According to HSEsol, Ti2CoNiPt4Al4 [Cm] (remark: doubtful: it includes the strain energy of another functional's geometry) has a formation energy referenced to the Amm2 phases of TiCoPt<sub>2</sub>Al<sub>2</sub> and TiNiPt<sub>2</sub>Al<sub>2</sub> of 0.516 meV/atom.
At the MACE-MPA-0+D3(BJ) (machine-learned potential) level, ordered HfSe<sub>0.25</sub>S<sub>0.25</sub>Te<sub>1.5</sub> [P3m1] shows a G<sub>H</sub> of 21.87 GPa, a Hill Young's modulus E<sub>H</sub> of 51.95 GPa, a Γ-point frequency of the computational cell's topmost phonon branch of 246.7 cm⁻¹, a formation energy referenced to the P-3m1 phases of Hf<sub>2</sub>SeTe<sub>3</sub> and Hf<sub>2</sub>STe<sub>3</sub> of -2.770 meV/atom and a Poisson's ratio (Voigt–Reuss–Hill average) of 0.188.
At the r²SCAN level, MnV<sub>3</sub>Cr<sub>3</sub>Ru [Pmmm] shows a theoretical band gap of 0.00 eV.
According to r2SCAN+SOC, the (010) facet of Sc<sub>5</sub>Bi [Cmmm] (13.9 Å thick layer) (remark: doubtful: it includes the strain energy of another functional's geometry) has a surface energy γ of 1.50 J/m².